DFT results

PET-OMAD-S (machine-learned potential) predicts that LuCuSi (P63/mmc) has an enthalpy of formation of -0.63 eV per atom.
HSE06 gives Y2GaSi2 (Immm) a lowest optical-branch frequency at the BZ center (negative for an imaginary mode) of 114.8 cm-1.
OFR2 predicts that the titanium cobalt nitride Ti2CoN (Cmcm) has an electronic density of states near the Fermi level (within about 0.4 eV) of 0.836 states/eV per atom.
MACE-MPA-0 (machine-learned potential) gives Ca6HfSe5S3 (Fmm2) a V/N of 26.6 Å3/atom.